Simulation summary

Compound, Case, Theory, Remark, "TS energy shift, covered minus clean surface, gas-referenced [eV]"
the reaction SiH3CH3* → SiH2CH3* + H* on Ru/Si-terminated CsCl-type RuSi(110) precovered with 14.4 Si per nm², 0.97 nm² cell, optB88-vdW//rev-vdW-DF2, the same calculation in rev-vdW-DF2 missed its lab check on clean surfaces' barriers; it binds differently on the clean surface, 1.56